MS0 predicts that the (11-20) surface of Mg2Zn3STe4 [R3m] (8.6 Å film) has an ionization energy of 5.5 eV. PET-OMat-S (machine-learned potential) gives Mn_{V}^{×} in Cr2 Mn3 V1 [P4/mmm] (relative to the pure elements, supercell of 24 atoms) a defect formation energy of 0.7 eV. BEEF-vdW gives the (010) face of Ca2 Cu1 Ni1 Sn4 [Amm2] (6.5 Å thick) a density of states within about 0.2 eV of the Fermi level of 0.612 states/eV per atom. PBEsol predicts that Pb_{Ir} (site 2 of 2) in Ir1 Ta1 [Pmma] (on 1 of 12 sublattice sites) has a substitution energy of 3.0 eV.